TaVCS2 (space group P3m1) by r²SCAN+D3(BJ) => volumetric mass density 6.972 g/cc, average distance from each atom to its closest neighbor 2.252 angstrom, cell parameter a 3.172 angstrom, c lattice constant 8.422 angstrom, average distance from the S site to its 3 nearest neighbors 2.419 angstrom
RuCuCe2Si2 (space group P-4m2), (001) biaxial strain, ε = +1.5% by GGA-PBEsol => volume per atom 18.8 Å3/atom
AgZn5 (space group P-62m) by PET-OMAD-S (machine-learned potential) => B0 106 GPa
Zn2HgCdS4 (space group Fmm2) by PBE0-1/3 => calculated band gap Eg 3.32 eV
PbCoMg (space group P4/nmm) by vdW-DF2 => formation energy from the elements 0.23 eV/atom
Ge3Si (space group C2/m) by Tersoff (force field) => volume per atom 21.9 Å3/atom
Hf2O (space group P-3m1) by WC => formation energy from the elements -1.79 eV/atom
BeMg3S4 (space group P-43m) by r²SCAN => average electron effective mass 0.53 m₀
okayamalite (Ca2B2SiO7), uniaxial strain ∥ [100]: -2% by GGA-PBEsol => strain energy Es 3.289 meV/atom, uniaxial stress (tension positive) -5.168 GPa
CS14 (space group R-3m), at a pressure of 3 GPa by DD-r²SCANH => calculated band gap Eg 3.69 eV
W3ReSe7Te (space group P3m1) by TASK => DOS within ~0.4 eV of EF 0.192 states/eV per atom
FeSc3N (space group Pm-3m) by LDA => net spin moment 0.20 Bohr magnetons per atom
Co2FeGe4 (space group C2/m) by BEEF-vdW => net spin moment 0.11 Bohr magnetons per atom
BaBiCuTe3 (space group Cmcm), on the lattice of BaYCuTe3 by HSE => strong-absorption onset (α = 10 μm⁻¹) 2.283 eV, 589 nm reflectivity 39.01 %, index of refraction at 589 nm 4.323, k (589 nm) 0.126, index of refraction at 193 nm 1.437, k (193 nm) 2.097
C18H12Br4 (space group P-1), (001) biaxial strain, ε = -1.2% by rVV10 (remark: doubtful) => average electron effective mass 0.57 m₀
Zr2Hf2Se7Te (space group Pm) by r²SCAN+D3(BJ) (remark: doubtful: the gap is so narrow that the bands may be crossed or inverted) => calculated band gap Eg 0.13 eV
Cs4Hg4Tl4BiSb3 (space group R3m) by SOGGA (remark: doubtful: it includes the strain energy of another functional's geometry) => formation energy from the elements -0.14 eV/atom
Ag6CaGe2 (space group P4/mmm), (001) biaxial strain, ε = -1% by r²SCAN => DOS within ~0.2 eV of EF 0.280 states/eV per atom, strain energy Es 1.185 meV/atom, average in-plane normal stress (+ tensile, − compressive) -0.853 GPa
PtCo5MoTa (space group Amm2) by HSE => DOS within ~0.4 eV of EF 0.402 states/eV per atom, spin polarisation of the electronic states near the Fermi level -4.12 %, largest atomic spin magnetic moment 1.724 μ_B
InGaAl4As4P2 (space group Cm) by MACE-MPA-0+D3(BJ) (machine-learned potential) => Voigt–Reuss–Hill shear modulus 35.75 GPa, E_VRH 94.06 GPa, Poisson's ratio (Hill) 0.316, Vickers hardness (empirical model) 5.398 GPa, polycrystalline P-wave velocity 5.771 km/s, polycrystalline transverse sound velocity 2.995 km/s
Fe6Ga2N (space group P4/mmm), +1.6% biaxial strain in the (001) plane by PBEsol+DMFT => calculated band gap Eg 0.00 eV
Ca3N2 (space group P-3m1) by B3PW91 => calculated band gap Eg 3.23 eV; vs experimental value: Ca3N2 (α, anti-bixbyite, Ia-3): band gap 1.55 eV
NiFe7 (space group P2/m) by HSE => DOS within ~0.2 eV of EF 0.311 states/eV per atom, spin polarisation of the electronic states near the Fermi level -38.22 %, largest atomic spin magnetic moment 3.003 μ_B
MgSr4Te5 (space group I4/mmm) by TPSS => hole effective mass (harmonic mean over directions) 0.392 m₀
Zr4O2SbS (space group P-6m2), using the Zr4C2SbS cell parameters by r²SCAN => DOS within ~0.2 eV of EF 0.580 states/eV per atom
α-MnMoO4-type VCrO4, at a pressure of 1.5 GPa by r²SCAN => net spin moment 0.50 Bohr magnetons per atom
BaCuTeO6 (space group P312) by PBEsol+DMFT => largest long-lived d-shell local moment in the paramagnetic state 0.243 μ_B, largest instantaneous d-shell moment m_inst 0.977 μ_B, quasiparticle mass enhancement 1/Z 1.256
FeCdC2O6 (space group R-3), ↑↓↑↓ spin stacking of (10-11) planes by r²SCAN => largest atomic spin magnetic moment 3.551 μ_B
BiSn2Ni3 (space group Cmcm) by SCAN => calculated band gap Eg 0.00 eV
B2 PdMn, (111) biaxial strain, ε = -1% by SevenNet-l3i5 (machine-learned potential) (remark: not the ground state) => strain energy Es 2.207 meV/atom, average in-plane normal stress (+ tensile, − compressive) -2.333 GPa
CdSn2S3 (space group Cmmm), ordered Cmmm structure by GGA-PBEsol => calculated band gap Eg 0.00 eV
Al8Fe4Hf (space group I4/mmm), at a pressure of 2.5 GPa by r²SCAN => calculated band gap Eg 0.00 eV